Calculated properties

Holes in orthorhombic RuB$_{2}$ was studied in HSE06 + spin-orbit coupling, where its Seebeck coefficient at 300 K (doping 1e+18 per cm³) equals 1 μV/K, its Seebeck coefficient at 300 K (doping 1e+19 per cm³) equals 1 μV/K, its Seebeck coefficient at 300 K (doping 1e+20 per cm³) equals 1 μV/K and its Seebeck coefficient at 300 K (doping 1e+21 per cm³) equals 1 μV/K.
Within HSE06 + spin-orbit coupling, holes in orthorhombic InYO$_{3}$ is found to have a Seebeck coefficient at 300 K (doping 1e+18 per cm³) of 535 μV/K, a Seebeck coefficient at 300 K (doping 1e+19 per cm³) of 338 μV/K, a Seebeck coefficient at 300 K (doping 1e+20 per cm³) of 160 μV/K and a Seebeck coefficient at 300 K (doping 1e+21 per cm³) of 78 μV/K.
Electrons in the conduction band of Zn$_{3}$BeS$_{4}$ (zinc beryllium sulfide) in I$\bar{4}$2m was studied in HSE06 + spin-orbit coupling, where its Seebeck coefficient at 300 K (doping 1e+18 per cm³) equals -311 μV/K, its Seebeck coefficient at 300 K (doping 1e+19 per cm³) equals -134 μV/K and its Seebeck coefficient at 300 K (doping 1e+20 per cm³) equals -49 μV/K.
Holes in Ga4SiO8 in C2/m was studied in r2SCAN + spin-orbit coupling (remark: The holes are so heavy that they may hop rather than move in bands, which the calculation assumes), where its Seebeck coefficient at 300 K (doping 1e+18 per cm³) equals 720 μV/K, its Seebeck coefficient at 300 K (doping 1e+19 per cm³) equals 522 μV/K, its Seebeck coefficient at 300 K (doping 1e+20 per cm³) equals 324 μV/K and its Seebeck coefficient at 300 K (doping 1e+21 per cm³) equals 128 μV/K.
Within HSE06 + spin-orbit coupling, electrons in the conduction band of GaLiAs$_{2}$O$_{7}$ in C2 is found to have a Seebeck coefficient at 300 K (doping 1e+18 per cm³) of -372 μV/K, a Seebeck coefficient at 300 K (doping 1e+19 per cm³) of -185 μV/K and a Seebeck coefficient at 300 K (doping 1e+20 per cm³) of -54 μV/K.
Holes in AgNO2 in Imm2 was studied in HSE06 + spin-orbit coupling, where its Seebeck coefficient at 300 K (doping 1e+18 per cm³) equals 638 μV/K, its Seebeck coefficient at 300 K (doping 1e+19 per cm³) equals 441 μV/K, its Seebeck coefficient at 300 K (doping 1e+20 per cm³) equals 248 μV/K and its Seebeck coefficient at 300 K (doping 1e+21 per cm³) equals 99 μV/K.
Within r2SCAN + spin-orbit coupling, holes in Ag2B2Se3S in C2 is found to have a Seebeck coefficient at 300 K (doping 1e+18 per cm³) of 618 μV/K, a Seebeck coefficient at 300 K (doping 1e+19 per cm³) of 423 μV/K, a Seebeck coefficient at 300 K (doping 1e+20 per cm³) of 243 μV/K and a Seebeck coefficient at 300 K (doping 1e+21 per cm³) of 104 μV/K.
Within HSE06 + spin-orbit coupling, holes in ZnN$_{2}$H$_{6}$Se$_{4}$ in P2$_{1}$ is found to have a Seebeck coefficient at 300 K (doping 1e+18 per cm³) of 605 μV/K, a Seebeck coefficient at 300 K (doping 1e+19 per cm³) of 408 μV/K, a Seebeck coefficient at 300 K (doping 1e+20 per cm³) of 223 μV/K and a Seebeck coefficient at 300 K (doping 1e+21 per cm³) of 80 μV/K.